Calculated properties

With HSE06 on r2SCAN geometries, we obtain for an In atom (bonded to 5 O; to 6 O without the defect; 2.37 Å from the defect) at an O vacancy (charge +2; the missing O was bonded to 2 In and 2 Zn; nearest metals Zn at 2.2 Å, In at 2.4 Å, In at 2.4 Å, Ga at 3.0 Å and Zn at 3.5 Å) in amorphous InGaZnO4 (remark: such values missed their lab check, which had only other elements; a learned potential made the glass; includes a lasting rearrangement of the glass) a quadrupole coupling C_Q of ¹¹⁵In of 355 MHz.